Formula; Symmetry; System; Theory; Remark; Hf-177 isotropic HFCC [MHz]; b(¹⁷⁷Hf) in A∥ = a + 2b [MHz]
monoclinic HfO2; P21/c; vacancy of O next to a vacancy of O, charge -1, spin 1/2, on the O site with 4 Hf at a mean 2.20 Å and the O site with 4 Hf at a mean 2.20 Å, about Ci symmetry, nucleus: Hf with 7 O at 2.02 to 2.25 Å, 3.91 Å from the atom with the most spin, mean of 2 alike; HSE06; "hardly checked against measurements for such a metal; the orbital term is left out, and may be large; the isotropic part lacks core polarization"; 3.81; 0.14